Simulation summary

- Sc2VPO8 (P2/c, No. 13), SL with (m, n) = (2, 2): r²SCAN harmonic mean of the directional hole effective masses 3.156 mₑ
- ScAlN2 (Pmc21): GGA-PBEsol harmonic mean of the directional hole effective masses 0.452 mₑ, median energy of optical transitions 6.396 eV
- Lu2H2ClI3 (P3m1, No. 156): LDA harmonic mean of the directional hole effective masses 1.076 mₑ
- YLuNb2O8 (P-1, No. 2), SL with (m, n) = (2, 2): GGA-PBEsol harmonic mean of the directional hole effective masses 1.761 mₑ
- SnPbMg2Se2Te2 (P3m1, No. 156), SL with (m, n) = (1, 1): HSE06 harmonic mean of the directional hole effective masses 0.504 mₑ
- Sr2MnZnO2S2 (P3m1, No. 156): TM harmonic mean of the directional hole effective masses 0.751 mₑ, highest spin magnetic moment among all atomic sites 4.269 μB
- ordered Sr0.5Ca0.5AgAs0.5P0.5 (P3m1, No. 156), SL with (m, n) = (1, 1): HSEsol harmonic mean of the directional hole effective masses 0.096 mₑ
- CsAuSe2 (P4/mbm, No. 127): r²SCAN harmonic mean of the directional hole effective masses 1.105 mₑ